First-principles data

1. decomposition of surface-bound CH3C(O)NCH2 to surface-bound CH3C(O)NCH and hydrogen adatom on Ru(10-15): harmonic transition-state theory on rev-vdW-DF2 (remark: this method missed its lab check on barriers) log₁₀ of the forward rate constant k_f (s⁻¹) at 200 °C 8.3, log₁₀ of the forward rate constant k_f (s⁻¹) at 300 °C 9.0, log₁₀ of the forward rate constant k_f (s⁻¹) at 400 °C 9.6, log₁₀(k_−1/s⁻¹), reverse step, per site with θ = 1 for each reacting adsorbate, T = 300 °C 8.1, log10 of the fraction of gas-phase collisions with the surface that lead to reaction at 300 °C 0.0